Calculated properties

* Ca4Hf3GeO12 (P-1): DFT (r2SCAN) density 6.57 g cm⁻³, decomposition energy ΔE_d (compound minus competing phases) 30 meV per atom, E_coh 6.62 eV/atom
* KMgF₃(110)/La₂Zr₂O₇(110) junction: r2SCAN+rVV10 with HSE06 band edges valence band offset (KMgF₃ relative to La₂Zr₂O₇) -3.62 eV, conduction band offset (KMgF₃ relative to La₂Zr₂O₇) 0.631 eV
* Pt(100) grown on BaS(100): r2SCAN+rVV10 (remark: this method failed a lab check: work of separation) work of separation 1.60 J/m²
* Co₂MnSn(100) grown on CaSe(100): r2SCAN+rVV10 d_min (film–substrate) 2.63 angstrom, interface dipole (ID) 1.42 eV
* bilayer VC₄O₄F(H₂O)₂: r2SCAN+rVV10 (remark: this method failed a lab check: normal stiffness) normal stiffness per unit area 115 GPa/nm
* InSe(0001) [P6₃/mmc] grown on TlInSe₂(100): r2SCAN+rVV10 work of separation 0.216 J/m², d_min (film–substrate) 3.54 angstrom, interface dipole (ID) -0.0580 eV
* SrTe(100)/4H SiC(11-20) junction: r2SCAN+rVV10 with HSE06 band edges valence band offset (SrTe relative to SiC) 0.953 eV, conduction band offset (SrTe relative to SiC) 0.00897 eV
* trigonal SiO₂(01-11)/MgV₂O₆(001) junction: r2SCAN+rVV10 with HSE06 band edges valence band offset (SiO₂ relative to MgV₂O₆) -0.341 eV, conduction band offset (SiO₂ relative to MgV₂O₆) 3.54 eV
* Pm-3n Mo3Ga(100) on P41212 Ti5Si4(001): r2SCAN+rVV10 work of separation 5.12 J/m², d_min (film–substrate) 2.49 angstrom, contact potential difference V_CPD -0.259 eV
* MgV3O4 (C2/m): hybrid DFT (HSE06) calculated minimum direct band gap 3.39 eV
* P42/mnm ZnF2(101) on I-42d CaGeN2(101): r2SCAN+rVV10 work of separation 1.54 J/m², d_min (film–substrate) 1.89 angstrom, interface dipole (ID) 1.84 eV
* MgCl₂(0001) grown on Sc₂O₂S(0001), fit 2: r2SCAN+rVV10 work of separation 0.225 J/m², d_min (film–substrate) 3.16 angstrom, interface dipole (ID) -0.0549 eV
* CdCl₂(0001)/MgSiAs₂(110) junction: r2SCAN+rVV10 with HSE06 band edges valence band offset (CdCl₂ relative to MgSiAs₂) -3.46 eV, conduction band offset (CdCl₂ relative to MgSiAs₂) -0.357 eV
* In₀.₆₈₇₅Ga₀.₃₁₂₅As₀.₈₁₂₅P₀.₁₈₇₅/InₓAl₁₋ₓAs (x = 0.375), pseudomorphic on InP(001): HSE06+SOC conduction band offset (In₀.₃₇₅Al₀.₆₂₅As relative to In₀.₆₈₇₅Ga₀.₃₁₂₅As₀.₈₁₂₅P₀.₁₈₇₅) 0.711 eV, valence band offset (In₀.₆₈₇₅Ga₀.₃₁₂₅As₀.₈₁₂₅P₀.₁₈₇₅ relative to In₀.₃₇₅Al₀.₆₂₅As) 0.240 eV, calculated band gap E_g of In₀.₆₈₇₅Ga₀.₃₁₂₅As₀.₈₁₂₅P₀.₁₈₇₅ 0.660 eV, calculated band gap E_g of In₀.₃₇₅Al₀.₆₂₅As 1.61 eV
* CoGa(110) grown on Ni₃C(01-12): r2SCAN+rVV10 work of separation 3.78 J/m², d_min (film–substrate) 2.26 angstrom, contact potential difference V_CPD 0.406 eV
* Os(0001) grown on TaSb₂(001), fit 4: r2SCAN+rVV10 work of separation 4.11 J/m², d_min (film–substrate) 2.51 angstrom, contact potential difference V_CPD 1.75 eV
* CuCl(110) grown on Y₃TaO₇(100), fit 2: r2SCAN+rVV10 work of separation 0.717 J/m², d_min (film–substrate) 1.83 angstrom, interface dipole (ID) 1.77 eV
* YB₆(110) grown on LiF(100): r2SCAN+rVV10 (remark: this method failed a lab check: work of separation) work of separation 0.701 J/m²
* Ru(0001) grown on monoclinic HfO₂(10-1), fit 2: r2SCAN+rVV10 d_min (film–substrate) 2.03 angstrom, interface dipole (ID) 0.946 eV
* K(100) grown on Ni₃Sn₄(100): r2SCAN+rVV10 work of separation 1.23 J/m², d_min (film–substrate) 3.07 angstrom, contact potential difference V_CPD -2.17 eV
* P-3m1 TiTe2(0001) on Fd-3m Bi2Ru2O7(111): r2SCAN+rVV10 work of separation 0.695 J/m², d_min (film–substrate) 2.95 angstrom, contact potential difference V_CPD 1.13 eV
* Ir(001) in contact with KTaO₃(110) (cubic perovskite structure): r2SCAN+rVV10 (remark: this method failed a lab check: a work of adhesion's change between two substrates) work of separation 1.38 J/m², metal–substrate work of adhesion W_a (not exceeding 2σ_metal) 1.38 J/m², Young contact angle θ_Y 128 degrees
* RbF(100)/hexagonal Si₃N₄(10-10) junction: r2SCAN+rVV10 with HSE06 band edges valence band offset (RbF relative to Si₃N₄) -3.60 eV, conduction band offset (RbF relative to Si₃N₄) -1.65 eV
* monoclinic HfO₂(10-1)/Zr₃N₄(100) junction: r2SCAN+rVV10 with HSE06 band edges valence band offset (HfO₂ relative to Zr₃N₄) -2.39 eV, conduction band offset (HfO₂ relative to Zr₃N₄) 1.32 eV